First-principles data

amorphous La-doped TiO2 (24 cation % La) by r2SCAN+rVV10 (remark: a learned potential made the glass; this method failed its lab check; its conductivities tend to be low) → Allen–Feldman κ at 600 K 1.13 W/(m K)
amorphous Y-doped ZrO2 (12 cation % Y) by r2SCAN+rVV10 (remark: a learned potential made the glass; this method failed its lab check; its conductivities tend to be low) → Allen–Feldman κ at 600 K 1.25 W/(m K)
amorphous germanium-arsenic-selenium (26 at.% Ge, 15 at.% As and 59 at.% Se) by r2SCAN+rVV10 (remark: a learned potential made the glass; this method failed its lab check; its conductivities tend to be low) → Allen–Feldman κ at 600 K 0.154 W/(m K)
a-B0.164C0.836:H (33 at.% H, density 2.242 g/cm³) by r2SCAN+rVV10 (remark: a learned potential made the glass; the glass is under strong stress; this method failed its lab check; its conductivities tend to be low) → Allen–Feldman κ at 600 K 2.15 W/(m K)
amorphous In88Si6Zn6 oxide by r2SCAN+rVV10 (remark: a learned potential made the glass; this method failed its lab check; its conductivities tend to be low) → Allen–Feldman κ at 600 K 0.850 W/(m K)
a-Al19.2Si19.2O49.8N11.7 by r2SCAN+rVV10 (remark: a learned potential made the glass; this method failed its lab check; its conductivities tend to be low) → Allen–Feldman κ at 100 K 0.472 W/(m K), Allen–Feldman κ at 150 K 0.720 W/(m K), Allen–Feldman κ at 200 K 0.907 W/(m K), Allen–Feldman κ at 250 K 1.05 W/(m K), Allen–Feldman κ at 400 K 1.29 W/(m K), Allen–Feldman κ at 500 K 1.37 W/(m K)
amorphous Ta58Ga19Ti16Nb7 oxide by r2SCAN+rVV10 (remark: a learned potential made the glass; this method failed its lab check; its conductivities tend to be low) → Allen–Feldman κ at 600 K 0.892 W/(m K)
amorphous Sb19As9Te65Se7 by r2SCAN+rVV10 (remark: a learned potential made the glass; this method failed its lab check; its conductivities tend to be low) → Allen–Feldman κ at 100 K 0.140 W/(m K), Allen–Feldman κ at 150 K 0.145 W/(m K), Allen–Feldman κ at 200 K 0.146 W/(m K), Allen–Feldman κ at 250 K 0.147 W/(m K), Allen–Feldman κ at 400 K 0.148 W/(m K), Allen–Feldman κ at 500 K 0.149 W/(m K)